GePt3Si4 (R3, #146); DFT (r2SCAN); atomic volume 17.0 Å^3/atom
AsGa4NP2 (Pmm2, #25), with the lattice vectors of Ga4NP2Sb; HISS+SOC; calculated band gap 1.15 eV
Ge2La2ScZr (Immm, #71), at p = 2 GPa; hybrid DFT (HSE06); density of states within about 0.2 eV of the Fermi energy 0.945 states/eV per atom
CdS2Zn (P3m1, #156), +2% (0001) biaxial strain; DD-PBE0; calculated band gap 2.52 eV
SiTa (Cmcm, #63); HISS (remark: without LO-TO splitting); highest-frequency Γ mode without LO–TO splitting 484 cm^-1
BePb4S5 (R-3m, #166); DFT (r2SCAN); atomic volume 23.6 Å^3/atom
Cu2InMgZr8 (I4/mmm, #139); r2SCAN-L; density of states within about 0.4 eV of the Fermi energy 0.857 states/eV per atom
Al3InN3P (Pm, #6), -1.5% (001) biaxial strain; SevenNet-0+D3(BJ) (machine-learned potential); strain energy per atom 3.475 meV atom⁻¹; direction-averaged in-plane stress σip (positive for tension) -2.688 GPa
NbS4W (P2/m, #10); rVV10; density of states within about 0.2 eV of the Fermi energy 0.555 states/eV per atom; modulus of rigidity (Hill average) 25.38 GPa; Hill-averaged Young's modulus 64.85 GPa; Poisson's ratio from the Hill-averaged bulk and shear moduli 0.278
CuNZr2 (R3m, #160); rSCAN; calculated band gap 0.00 eV
AgAu6Li (Cmmm, #65); vdW-DF-cx; ΔEf -0.17 eV per atom
SbSeY2 (P4/mmm, #123); MS-B86bl; atomic volume 27.1 Å^3/atom
BeS (P42/mnm, #136); DFT-PBEsol; atomic volume 14.8 Å^3/atom
Ti4GaO2S (P-6m2); DFT (LDA); ΔEf -1.94 eV per atom
BaMgO2 (P4/nmm, #129); rigid-ion Morse (force field); atomic volume 15.2 Å^3/atom
PbSiSn (Imm2, #44), with the lattice vectors of SnGeSi; SevenNet-l3i5 (machine-learned potential); lowest ω_opt(Γ) (< 0 if imaginary) -46.00 cm^-1
Al3Ga4P3Sb4 (R3m, #160), strained +6.75% in shear between [0001] and [1-100]; HISS; calculated minimum direct band gap 0.468 eV; strain energy per atom 14.63 meV atom⁻¹; shear stress τ 2.835 GPa
Pd5ZnAs (P4/mmm); DFT (r2SCAN); density of states within about 0.2 eV of the Fermi energy 0.342 states/eV per atom
CuO2Sb2Y2Zn (P-4m2, #115); hybrid DFT (HSE06) (remark: without LO-TO splitting); highest-frequency Γ mode without LO–TO splitting 504 cm^-1
Cu2Ga2ScY (P-3m1, #164); hybrid DFT (HSE06); density of states within about 0.2 eV of the Fermi energy 0.324 states/eV per atom; modulus of rigidity (Hill average) 63.40 GPa; Hill-averaged Young's modulus 153.9 GPa; elastic stiffness constant C11 207.4 GPa; elastic stiffness constant C12 56.08 GPa; elastic stiffness constant C13 34.44 GPa
Cu2Zn3 (R-3m, #166); PET-MAD-S 1.6 (machine-learned potential); ΔEf -0.11 eV per atom [experiment: Cu2Zn3 (phase not stated): formation enthalpy -16 kcal/mol (298 K)]
Zr2CN (I41/amd); DFT-PBEsol; calculated band gap 0.00 eV
TeSe2 (C2); PET-MAD-S 1.6+D3(BJ) (machine-learned potential) (remark: doubtful: it relaxed to a cell whose proportions differ from the given one's by over 8%); lowest ω_opt(Γ) (< 0 if imaginary) 90.83 cm^-1
SbScSeTe2 (C2/m, #12); r2SCAN+D3(BJ); ΔEf -0.94 eV per atom
SrCaMgPAs (Cmc21); EV93; calculated minimum direct band gap 1.590 eV
Sc3Al4Ge2 (P-62m); SevenNet-l3i5 (machine-learned potential); modulus of rigidity (Hill average) 30.87 GPa; Hill-averaged Young's modulus 82.15 GPa; elastic stiffness constant C11 116.9 GPa; elastic stiffness constant C12 60.06 GPa; elastic stiffness constant C13 60.69 GPa; elastic stiffness constant C33 131.5 GPa
Cr3MnIn2 (P4mm); MACE-MPA-0 (machine-learned potential); atomic volume 15.5 Å^3/atom
Hf2O6Ti (C2/m, #12); DFT (r2SCAN); static dielectric constant κ 21.8
In2AsBi (I-42d); LAK; calculated band gap 0.00 eV
GaS6Sb2Sc (Pm, #6); DFT (r2SCAN) (remark: doubtful: it relaxed to a cell whose proportions differ from the given one's by over 8%); ΔEf -0.85 eV per atom
NaScOsH6 (F-43m), on the lattice of NaLaOsH6; DFT (LDA); calculated band gap 2.12 eV
O4SiZn2 (I-42m, #121); PET-OMat-S (machine-learned potential); elastic stiffness constant C44 52.75 GPa; Poisson's ratio from the Hill-averaged bulk and shear moduli 0.339; polycrystalline longitudinal sound velocity 5.995 km/s; polycrystalline transverse sound velocity 2.956 km/s; elastic Debye temperature θD 422.1 K [experiment: O4SiZn2 (willemite, R-3): Debye temperature 815 K (298 K, calorimetric, effective value from heat capacity at room temperature)]